DFT results

PBEsol+SOC run on Mg3LuTe4 (Cmmm, No. 65) finished: DOS within ~0.2 eV of E_F = 0.359 states/eV per atom
mBEEF run on Zr4SnC2Se (P-6m2) finished: DOS within ~0.2 eV of E_F = 0.348 states/eV per atom